Calculated properties

Ru thermal ALD on Ru(0001) with Ru(CH$_2$CHCHCH$_2$)(CO)$_3$ as the precursor and H$_2$ as the co-reactant, doses: 10 Pa for 2 s then 100 Pa for 10 s, with 5 s purges | a mean-field microkinetic model on rev-vdW-DF2 (worse than guessing on published processes) (remark: this model missed its lab check; the precursor already loosens a ligand as it lands; the model has no sink for the precursor's carbon, so any that stays limits growth; no growth of Ru, with solid C favoured; that may be false, as this functional puts deposition too far uphill) | net Ru growth per cycle (200 °C) 0.00 atoms/nm² | net Ru growth per cycle (300 °C) 0.085 atoms/nm²